Calculated properties

crystal & system & functional & remark & result \\
\hline
reaction Ir(C2H4)2(Cp)* → Ir(cyclo[CCHCHCHCH])(C2H4)2* + H* on Ir(111) precovered with 1.9 (Cp) per nm² & surface cell area 1.61 nm² & harmonic transition-state theory on optB88-vdW//rev-vdW-DF2 & the same calculation in rev-vdW-DF2 missed its lab check on clean surfaces' barriers; the layer has a lower arrangement that the search missed; the barrier may be too high, as the path starts above the reactants' lowest state; may be too fast, as any rise to the separated fragments isn't counted & log10 of the forward rate constant in s⁻¹ at 200 °C 7.9; log10 of the forward rate constant in s⁻¹ at 300 °C 8.7; log10 of the forward rate constant in s⁻¹ at 400 °C 9.2 \\
SiH$_{3}$N(CH$_{3}$)$_{2}$* splitting into N(CH$_{3}$)$_{2}$* and SiH$_{3}$* on the (112) facet of tetragonal MoSi$_{2}$, Si-terminated, with 1.8 C$_{6}$H$_{6}$ per nm² preadsorbed & surface cell area 1.65 nm² & harmonic transition-state theory on RPBE//rev-vdW-DF2 & an adsorbed state may be short-lived; the barrier may be too high, as the path starts above the reactants' lowest state; the surface itself rearranges; may be too fast, as any rise to the separated fragments isn't counted; the reactant is unbound in this method, so this means little & log10 of the forward rate constant in s⁻¹ at 200 °C 1.0; log10 of the forward rate constant in s⁻¹ at 300 °C 3.1; log10 of the forward rate constant in s⁻¹ at 400 °C 4.6 \\
the reaction SiHCH2CHCH2* → CH2CHCH2* + SiH* on Co/Si-terminated CoSi2(110) & - & harmonic transition-state theory on RPBE//rev-vdW-DF2 & the surface itself rearranges & log10 of the forward rate constant in s⁻¹ at 200 °C 4.3; log10 of the forward rate constant in s⁻¹ at 300 °C 6.2; log10 of the forward rate constant in s⁻¹ at 400 °C 7.5 \\
the reaction CH3C(CH2)CH3* → CH3C(CH2)CH2* + H* on Al-terminated NiAl(100) & - & harmonic transition-state theory on RPBE//rev-vdW-DF2 & - & log10 of the forward rate constant in s⁻¹ at 200 °C 1.4; log10 of the forward rate constant in s⁻¹ at 300 °C 3.3; log10 of the forward rate constant in s⁻¹ at 400 °C 4.7; base-10 logarithm of the per-site reverse rate constant in s⁻¹ at 300 °C and unit coverages 0.3; log10 of the fraction of gas-phase collisions with the surface that lead to reaction at 300 °C -8.3 \\
reaction Ru(EtCp)2* → Ru(cyclo[C(CHCH3)CHCHCHCH])(EtCp)* + H* on Al-terminated RuAl(100) precovered with 4.3 C2H5 per nm² & surface cell area 1.61 nm² & harmonic transition-state theory on RPBE//rev-vdW-DF2 & may be too fast, as any rise to the separated fragments isn't counted; the reactant is unbound in this method, so this means little & log10 of the forward rate constant in s⁻¹ at 200 °C -9.8; log10 of the forward rate constant in s⁻¹ at 300 °C -5.9; log10 of the forward rate constant in s⁻¹ at 400 °C -3.2 \\
reaction Rh(MeCp)(chd)* → Rh(cyclo[CH2CHCHCHCHCH])(MeCp)* + H* on Rh(211) & chd: 1,3-cyclohexadiene & harmonic transition-state theory on rev-vdW-DF2 & this method missed its lab check on barriers; an adsorbate's ring lies on the surface, and has nearly left its metal; DFT didn't follow the whole path & log10 of the forward rate constant in s⁻¹ at 200 °C 12.0; log10 of the forward rate constant in s⁻¹ at 300 °C 12.2; log10 of the forward rate constant in s⁻¹ at 400 °C 12.3 \\
Hf(NH)Br$_{4}$* fragmentation step giving HfBr$_{4}$* + NH* on a HfN(100) slab with an Hf/N mixed termination & - & harmonic transition-state theory on optB88-vdW//rev-vdW-DF2 & the same calculation in rev-vdW-DF2 missed its lab check on barriers; the saddle has no imaginary mode on a rigid slab; the barrier may be too low, as DFT didn't follow the whole path & log10 of the forward rate constant in s⁻¹ at 200 °C -8.7; log10 of the forward rate constant in s⁻¹ at 300 °C -5.0; log10 of the forward rate constant in s⁻¹ at 400 °C -2.5; base-10 logarithm of the per-site reverse rate constant in s⁻¹ at 300 °C and unit coverages 2.9 \\
MoCl$_{4}$(ads) → MoCl$_{3}$(ads) + Cl(ads) on Mo(110) at a NH precoverage of 7.1 nm⁻² & surface cell area 1.12 nm² & harmonic transition-state theory on optB88-vdW//rev-vdW-DF2 & the same calculation in rev-vdW-DF2 missed its lab check on clean surfaces' barriers; the layer rearranges into a higher form than its reference, and a lower one may exist; it may split as it lands; the layer has a lower arrangement that the search missed; the search may have missed a lower arrangement of the layer; may be too fast, as any rise to the separated fragments isn't counted & log10 of the forward rate constant in s⁻¹ at 200 °C 9.1; log10 of the forward rate constant in s⁻¹ at 300 °C 9.8; log10 of the forward rate constant in s⁻¹ at 400 °C 10.2 \\
reaction Ru(Me-amd)2* + O* → Ru(CH3NC(CH3)NCH2)(Me-amd)* + OH* on Ru(10-15) & Me-amd: N,N'-dimethylacetamidinate & harmonic transition-state theory on rev-vdW-DF2 & this method missed its lab check on barriers; the barrier may be far too high, as the path may not begin at the reactant's lowest pose & log10 of the forward reaction rate per site in s⁻¹ at unit coverages and 200 °C -4.8; log10 of the forward reaction rate per site in s⁻¹ at unit coverages and 300 °C -1.8; log10 of the forward reaction rate per site in s⁻¹ at unit coverages and 400 °C 0.3; base-10 logarithm of the per-site reverse rate constant in s⁻¹ at 300 °C and unit coverages -0.5 \\
the reaction AlI3* → AlI2* + I* on Al-terminated γ-TiAl(110) precovered with 17.5 Al per nm² & 1.37 nm² cell & harmonic transition-state theory on optB88-vdW//rev-vdW-DF2 & the same calculation in rev-vdW-DF2 missed its lab check on clean surfaces' barriers; may be too fast, as any rise to the separated fragments isn't counted & log10 of the forward rate constant in s⁻¹ at 200 °C 10.2; log10 of the forward rate constant in s⁻¹ at 300 °C 10.6; log10 of the forward rate constant in s⁻¹ at 400 °C 10.9; log10 of the fraction of gas-phase collisions with the surface that lead to reaction at 300 °C 0.0 \\
F transfer from Al(N(CH$_{3}$)$_{2}$)F* to the Al-terminated D023-ZrAl$_{3}$(110) surface, forming Al(N(CH$_{3}$)$_{2}$)* + F* & - & harmonic transition-state theory on r2SCAN+rVV10//rev-vdW-DF2 & the same calculation in rev-vdW-DF2 missed its lab check on barriers & log10 of the forward rate constant in s⁻¹ at 200 °C 4.1; log10 of the forward rate constant in s⁻¹ at 300 °C 5.6; log10 of the forward rate constant in s⁻¹ at 400 °C 6.6; base-10 logarithm of the per-site reverse rate constant in s⁻¹ at 300 °C and unit coverages 9.8 \\
CH$_{3}$NH$_{2}$(ads) → CH$_{3}$(ads) + NH$_{2}$(ads) on η2-phase CuAl(001), Al/Cu-terminated, Miller indices referred to axes b < c < a & - & harmonic transition-state theory on RPBE//rev-vdW-DF2 & - & log10 of the forward rate constant in s⁻¹ at 200 °C -6.1; log10 of the forward rate constant in s⁻¹ at 300 °C -2.7; log10 of the forward rate constant in s⁻¹ at 400 °C -0.3; base-10 logarithm of the per-site reverse rate constant in s⁻¹ at 300 °C and unit coverages -12.4; log10 of the fraction of gas-phase collisions with the surface that lead to reaction at 300 °C -13.0 \\
reaction Al(EtCp)I* → Al(EtCp)* + I* on Al-terminated Ni2Al3(10-11) & - & harmonic transition-state theory on r2SCAN+rVV10//rev-vdW-DF2 & the same calculation in rev-vdW-DF2 missed its lab check on barriers & log10 of the forward rate constant in s⁻¹ at 200 °C 11.6; log10 of the forward rate constant in s⁻¹ at 300 °C 11.7; log10 of the forward rate constant in s⁻¹ at 400 °C 11.7; base-10 logarithm of the per-site reverse rate constant in s⁻¹ at 300 °C and unit coverages 8.3 \\
reaction Si$_{3}$H$_{8}$* → SiH$_{3}$SiHSiH$_{3}$* + H* on Ni-terminated δ-Ni$_{2}$Si(100) (axes b < a < c) precovered with 2.9 PF$_{3}$ per nm² & surface cell area 1.05 nm² & harmonic transition-state theory on optB88-vdW//rev-vdW-DF2 & the same calculation in rev-vdW-DF2 missed its lab check on clean surfaces' barriers; the layer rearranges into a higher form than its reference, and a lower one may exist; an adsorbate has partly split; it may split as it lands & log10 of the forward rate constant in s⁻¹ at 200 °C 12.0; log10 of the forward rate constant in s⁻¹ at 300 °C 12.2; log10 of the forward rate constant in s⁻¹ at 400 °C 12.4 \\
reaction SiCl* → Cl* + Si* on Si-terminated NiSi2(111) precovered with 15.6 Si per nm² & surface cell area 1.15 nm² & harmonic transition-state theory on rev-vdW-DF2 & this method missed its lab check on clean surfaces' barriers; the surface itself rearranges; the barrier may be too high, as the path starts above the reactants' lowest state & log10 of the forward rate constant in s⁻¹ at 200 °C 3.5; log10 of the forward rate constant in s⁻¹ at 300 °C 5.2; log10 of the forward rate constant in s⁻¹ at 400 °C 6.3; base-10 logarithm of the per-site reverse rate constant in s⁻¹ at 300 °C and unit coverages 6.3 \\
the reaction AlCpCl2* → AlCpCl* + Cl* on Al/Rh-terminated RhAl(110) & - & harmonic transition-state theory on RPBE//rev-vdW-DF2 & an adsorbate's ring lies on the surface, and has nearly left its metal & log10 of the forward rate constant in s⁻¹ at 200 °C 9.3; log10 of the forward rate constant in s⁻¹ at 300 °C 9.8; log10 of the forward rate constant in s⁻¹ at 400 °C 10.2; base-10 logarithm of the per-site reverse rate constant in s⁻¹ at 300 °C and unit coverages 9.0 \\
fragmentation of adsorbed SiH$_{3}$CH$_{3}$ into adsorbed SiH$_{2}$CH$_{3}$ and one hydrogen adatom on the Si-terminated (111) face of C54 TiSi$_{2}$ precovered with iodine at an areal density of 5.9 atoms/nm² & surface cell area 1.36 nm² & harmonic transition-state theory on r2SCAN+rVV10//rev-vdW-DF2 & the same calculation in rev-vdW-DF2 missed its lab check on clean surfaces' barriers; the layer has a lower arrangement that the search missed; the layer rearranges into a higher form than its reference, and a lower one may exist & log10 of the forward rate constant in s⁻¹ at 200 °C 3.8; log10 of the forward rate constant in s⁻¹ at 300 °C 5.0; log10 of the forward rate constant in s⁻¹ at 400 °C 5.9; log10 of the reactive sticking coefficient at 300 °C, neglecting site blocking by the layer -7.7 \\
decomposition of surface-bound SiH$_{2}$Cl$_{2}$ to surface-bound SiHCl$_{2}$ and H on Si-terminated IrSi(011) (b < a < c) bearing an Si precoverage of 7.6 per nm² & surface cell area 1.57 nm² & harmonic transition-state theory on rev-vdW-DF2 & this method missed its lab check on clean surfaces' barriers & log10 of the forward rate constant in s⁻¹ at 200 °C 10.5; log10 of the forward rate constant in s⁻¹ at 300 °C 10.7; log10 of the forward rate constant in s⁻¹ at 400 °C 10.8; log10 of the fraction of gas-phase collisions with the surface that lead to reaction at 300 °C -1.6 \\
chlorine transfer from adsorbed SiCl$_{3}$N(CH$_{3}$)$_{2}$ to the Si-terminated HfSi(210) surface (b < c < a setting) to form adsorbed SiCl$_{2}$N(CH$_{3}$)$_{2}$ & - & harmonic transition-state theory on r2SCAN+rVV10//rev-vdW-DF2 & the same calculation in rev-vdW-DF2 missed its lab check on barriers & log10 of the forward rate constant in s⁻¹ at 200 °C 10.4; log10 of the forward rate constant in s⁻¹ at 300 °C 10.7; log10 of the forward rate constant in s⁻¹ at 400 °C 10.9; base-10 logarithm of the per-site reverse rate constant in s⁻¹ at 300 °C and unit coverages -6.4; log10 of the fraction of gas-phase collisions with the surface that lead to reaction at 300 °C -0.2 \\
the reaction SiHBr2* → SiBr2* + H* on Sc/Si-terminated ScSi(010) (axes c < a < b) & - & harmonic transition-state theory on optB88-vdW//rev-vdW-DF2 & the same calculation in rev-vdW-DF2 missed its lab check on barriers; an adsorbate has partly split; only an estimate, as no saddle converged & log10 of the forward rate constant in s⁻¹ at 200 °C 12.4; log10 of the forward rate constant in s⁻¹ at 300 °C 12.6; log10 of the forward rate constant in s⁻¹ at 400 °C 12.8 \\
the reaction AlH(CH3)2* → AlH(CH3)* + CH3* on Al-terminated Al3Ta(110) precovered with 8.6 CH3 per nm² & 1.4 nm² cell & harmonic transition-state theory on r2SCAN+rVV10//rev-vdW-DF2 & the same calculation in rev-vdW-DF2 missed its lab check on clean surfaces' barriers; an adsorbed state may be short-lived; the layer has a lower arrangement that the search missed; the surface itself rearranges; the layer rearranges into a higher form than its reference, and a lower one may exist; only an estimate, as no saddle converged; may be too fast, as any rise to the separated fragments isn't counted; a reactant or product has no intact minimum & log10 of the forward rate constant in s⁻¹ at 200 °C 4.6; log10 of the forward rate constant in s⁻¹ at 300 °C 5.4; log10 of the forward rate constant in s⁻¹ at 400 °C 6.0 \\
SiCl$_{3}$CH$_{3}$(ads) → CH$_{3}$(ads) + SiCl$_{3}$(ads) on Mo$_{5}$Si$_{3}$(110) with Si termination & - & harmonic transition-state theory on r2SCAN+rVV10//rev-vdW-DF2 & the same calculation in rev-vdW-DF2 missed its lab check on barriers; a lower path, on which other bonds change too, may exist; only an estimate, as no saddle converged & log10 of the forward rate constant in s⁻¹ at 200 °C -3.5; log10 of the forward rate constant in s⁻¹ at 300 °C -0.8; log10 of the forward rate constant in s⁻¹ at 400 °C 1.1; base-10 logarithm of the per-site reverse rate constant in s⁻¹ at 300 °C and unit coverages -5.1; log10 of the fraction of gas-phase collisions with the surface that lead to reaction at 300 °C -13.3 \\
SiH$_{3}$Cl* dissociation to SiH$_{2}$Cl* + H* on the (110) face of Si-terminated Mo$_{3}$Si carrying 3.0 CO per nm² & surface cell area 1.35 nm² & harmonic transition-state theory on r2SCAN+rVV10//rev-vdW-DF2 & the same calculation in rev-vdW-DF2 missed its lab check on clean surfaces' barriers & log10 of the forward rate constant in s⁻¹ at 200 °C 10.8; log10 of the forward rate constant in s⁻¹ at 300 °C 11.3; log10 of the forward rate constant in s⁻¹ at 400 °C 11.6; log10 of the reactive sticking coefficient at 300 °C, neglecting site blocking by the layer 0.0 \\